First-principles data

* second transition structure along the aqueous reaction pathway for F⁻-mediated Mo–O scission in MoO3 modeled as a MoO2(OH)-OMoO2OH cluster, 3 further explicit waters, etchant at 1 mol/L, a path on which the metal first binds the new group; at this point: Mo-O breaks and H transfer: ωB97M-V/SMD//B3LYP-D4 Wiberg bond index (WBI) for the Mo-O bond to the departing group 0.06, IAO charge on the central Mo atom 1.92 e, IAO charge q(O) of the leaving atom -0.71 e
* reaction 2 Ni(tmeda)Cl2(g) + 7 Al(C2H5)3(g) → Ni2Al3(s) + 4 Al(C2H5)2Cl(g) + 2 tmeda(g) + 13 C2H4(g) + 13/2 H2(g), tmeda: tetramethylethylenediamine: RPBE//rev-vdW-DF2 (remark: this method missed its lab check, putting depositions too far uphill) ΔE_rxn (electronic) 3.03 eV, reaction free energy at 200 °C with each gas at 1 bar -9.48 eV, reaction free energy at 300 °C with each gas at 1 bar -11.66 eV, reaction free energy at 400 °C with each gas at 1 bar -13.84 eV